First-principles data

optB88-vdW gives P substituting for S (site 2 of 2) in Hf3S2Se3Te (space group P3m1) (1 in 8) (remark: doubtful: the average over energy may be far from the value at the Fermi level itself, and can even change the other way) a density of states within about 0.4 eV of the Fermi energy of 0.171 states/eV per atom.
LDA gives the W$_{\mathrm{Sc}}$ defect (site 2 of 5) in ScZr (space group P3m1) (20% W doping) a density of states within about 0.4 eV of the Fermi energy of 1.391 states/eV per atom.
WC gives Li2AuGa (space group F-43m) a density of states within about 0.4 eV of the Fermi energy of 0.294 states/eV per atom.
PBEsol predicts that the C$_{\mathrm{N}}$ defect in Ti$_{12}$AlIn$_{3}$N$_{4}$ (space group Im-3m) (25% C doping) has a density of states within about 0.4 eV of the Fermi energy of 0.948 states/eV per atom.
r²SCAN predicts that the Al$_{\mathrm{Fe}}$ defect (next to 6 Fe and 5 Ge) in Fe$_{3}$Ge$_{2}$ (space group P-6m2) (16.7% Al doping) has a density of states within about 0.4 eV of the Fermi energy of 0.560 states/eV per atom, a spin polarization near the Fermi level of -38.71 %, a total spin magnetic moment of the cell of 9.967 Bohr magnetons and a max. atomic spin moment m$_{s}$ of 2.728 Bohr magnetons.
PBE predicts that the P$_{\mathrm{S}}$ defect in TaMoS$_{2}$Se$_{2}$ (space group P-6m2) (1/8 substitution) has a density of states within about 0.4 eV of the Fermi energy of 0.439 states/eV per atom.
r²SCAN predicts that Cr3Si (space group Pm-3n) has a density of states within about 0.4 eV of the Fermi energy of 0.650 states/eV per atom.
r²SCAN gives the Sn$_{\mathrm{Tl}}$ defect in hcp Tl (1/36 substitution) a density of states within about 0.4 eV of the Fermi energy of 0.398 states/eV per atom.
PBE+D3 gives Sr$_{5}$Al$_{9}$ (space group R-3m) a density of states within about 0.4 eV of the Fermi energy of 0.452 states/eV per atom.
r²SCAN gives the neutral Lu$_{\mathrm{Pd}}$ defect in AuCu3-type LuPd$_{3}$ (calculated in a cell of 32 atoms) (remark: doubtful) a density of states within about 0.4 eV of the Fermi energy of 0.203 states/eV per atom.
PBEsol predicts that Ni substituting for Co in TiTaRuCo (space group P4mm) (25% Ni) has a density of states within about 0.4 eV of the Fermi energy of 0.878 states/eV per atom, a spin polarization near the Fermi level of 5.55 %, a total spin magnetic moment of the cell of 3.409 Bohr magnetons and a max. atomic spin moment m$_{s}$ of 1.006 Bohr magnetons.
PBE gives the neutral O$_{\mathrm{i}}$ defect in pyrite-type CuS$_{2}$ (calculated in a cell of 24 atoms) a density of states within about 0.4 eV of the Fermi energy of 0.457 states/eV per atom.
PBE gives Re$_{7}$B$_{3}$ (space group P6$_{3}$mc) a density of states within about 0.4 eV of the Fermi energy of 0.527 states/eV per atom.
PBE gives the neutral Al$_{\mathrm{Ru}}$ defect in RuNiAl$_{2}$ (space group P4/mmm) (calculated in a cell of 32 atoms) a density of states within about 0.4 eV of the Fermi energy of 0.369 states/eV per atom.
PBEsol gives Sb substituting for Ge (site 1 of 5) in Ge5Si3C2 (space group Cm) (20% Sb) a density of states within about 0.4 eV of the Fermi energy of 0.194 states/eV per atom.
r²SCAN predicts that the Hf$_{\mathrm{Ti}}$ defect in Zr$_{3}$Ti$_{2}$Si$_{3}$ (space group P6$_{3}$/mcm) (12.5% Hf doping) has a density of states within about 0.4 eV of the Fermi energy of 0.534 states/eV per atom.